* Li2S2 (space group P42/mnm): harmonic phonons in HSE06 (as a correction to r²SCAN's) rms vibrational amplitude of lithium along a single axis at 298 K with the HSE06 hybrid functional 0.141 angstrom, HSE06 Li-projected mean phonon frequency 330 cm⁻¹
* SrMg2Bi2 (space group P-3m1): r2SCAN meta-GGA volume per atom 32.1 Å³/atom